## La8Rh5Ag (I-4)
r²SCAN results
shear modulus: 15.3 GPa
Young's modulus: 42.0 GPa
Poisson ratio: 0.38
density: 7.69 g/cm³
hydrostatic bulk modulus: 56.7 GPa
universal anisotropy index: 0.83

## LaSc2Ag (P4/mmm)
r²SCAN results
shear modulus: 30.0 GPa
Young's modulus: 75.0 GPa
Poisson ratio: 0.25
density: 5.53 g/cm³
hydrostatic bulk modulus: 50.1 GPa
universal anisotropy index: 0.65